DFT results

formula  symmetry  method  result
LiBaCoF6  P21/c, No. 14  r2SCAN+U  size of the Ba NMR quadrupolar coupling C_Q 40.6 MHz; highest zero-field quadrupole resonance frequency of the Ba nuclei 21.3 MHz; main component V_zz of the EFG tensor at Co 18.8 ×10²¹ V/m²; Co-site field-gradient asymmetry parameter 0.11; size of the Co NMR quadrupolar coupling C_Q 191 MHz; highest zero-field quadrupole resonance frequency of the Co nuclei 40.8 MHz
V3SiC  Cmcm, No. 63  r²SCAN  electron occupation of the 3d subshell per vanadium atom 4.0; vanadium 3d band centre (filled states only, Fermi level at zero) -2.48 eV; electron occupation of the 3p subshell per silicon atom 3.0; silicon 3p band centre (filled states only, Fermi level at zero) -3.90 eV; electron occupation of the 2p subshell per carbon atom 3.3; carbon 2p band centre (filled states only, Fermi level at zero) -4.57 eV